compound	symmetry	system	method	remark	result
anatase TiO2	#141	Zn_Ti, charge -1, spin 1/2, about C2v symmetry, nucleus: O with 3 Ti at 1.92 to 1.99 Å, 2.7 Å from the atom with the most spin, mean of 4 alike	r²SCAN on HSE06 geometries	this charge is never the stable one; in a test radical the isotropic part was over 25% off the all-electron value	isotropic hyperfine parameter a for ¹⁷O -11.5 MHz; A_dip(¹⁷O) (A∥ = A_iso + 2A_dip) -7.88 MHz
HfSiO4	#141	N_O, spin state with total moment 2 μB for defect charge +3 and 1 μB for defect charge +2, metastable form of the defect at charge +2	HSE06	one charge is never the lowest (negative U); the same atoms are lower as another defect; the spin is unsure	charge-state transition level (2+/3+) referenced to the VBM 1.61 eV; charge-state transition level (2+/3+) under the CBM 5.64 eV
clean Si(001)-(2×1) surface	-	band of the Si-Ge stretch of GeH3 bonded to Si (mixed with the motion of the slab's own bonds; one mode per cell) at the reacting site after the step GeH4(g) → GeH3* + H* (at the two atoms of one dimer (bare Si and bare Sn)), 2.4 nm² supercell	rev-vdW-DF2	the product may have lower forms; less sure, as it couples to atoms that were held	harm. freq. 390 cm-1
amorphous Ga-Zn oxide (Ga:Zn = 1:1)	-	O atom (bonded to 2 Ga and 2 Zn; 3.12 Å from the defect) (the lower in shift of 2 such) at an O vacancy holding two H (charge 0; as two H on metals; the missing O was bonded to 2 Ga and 1 Zn; nearest metals Ga at 1.8 Å, Ga at 1.9 Å, Zn at 2.4 Å, Zn at 2.6 Å and Ga at 3.4 Å)	r2SCAN	not checked against measurements; a learned potential made the glass; includes a lasting rearrangement of the glass; with the core hole its sign may differ	ΔEB(O 1s, initial state) with respect to the pristine-film O average 0.46 eV; O 1s binding energy shift in the initial-state approximation, relative to the same atom without the defect -0.03 eV
CH2CH2OH adsorbed on Rh(111) precovered with 9.9 F per nm²	-	1.01 nm² cell	rev-vdW-DF2	-	shortest C–Rh bond length between adsorbate and surface 2.12 Å; shortest O–Rh bond length between adsorbate and surface 2.07 Å; longest C–H bond in the adsorbed species 1.11 Å; C-C bond length of the adsorbed species 1.50 Å; adsorbate C–O bond length 1.45 Å; adsorbate O–H bond length 1.02 Å
zincblende InP	-	Cd_In-O_P complex, most stable geometry for each charge state	DD-r²SCAN	-	relaxation volume ΔV_rel of the 0 charge state -15.2 Å³; formation energy sensitivity to equibiaxial tensile strain in the (001) plane for the defect with charge 0, ∂E_form/∂ε 61 meV/%; dE_f/dε for uniaxial stress ∥ [110] (ε > 0 in tension, q = 0, min. over orientations) 14 meV/%; highest slope of formation energy vs. tensile strain among defect orientations, uniaxial stress along [110], charge 0 47 meV/%
fluorine-terminated m-HfO2(-111) with a F surface density of 18.3 nm⁻²	-	ligand transfer F* + PCl3 → Cl* + PFCl2, which hands Cl to a top Hf atom (originally bonded to 5 F and 3 O), surface unit cell of 1.31 nm²	RPBE//r²SCAN+rVV10	not checked against measurements; other bonds change too; the product has a lower form; the starting site has a lower form; the surface is metastable, as it has a lower form	ΔE (separated reactants → separated products) 1.35 eV; reaction energy of the product desorption step -0.17 eV
4H-SiC	-	S_C-Ti_Si complex, 4H polytype, charge 0, spin 1, on the quasi-cubic site of C and the quasi-cubic site of Si, about C3v symmetry, nucleus: Ti with 4 C at 2.05 to 2.50 Å and 1 S at 2.31 Å, part of the defect and with the most spin	HSE06	transition-metal guests' couplings missed their lab check; the orbital term is left out, and may be large	⁴⁷Ti anisotropic hyperfine coupling b (A∥ = a + 2b) -4.66 MHz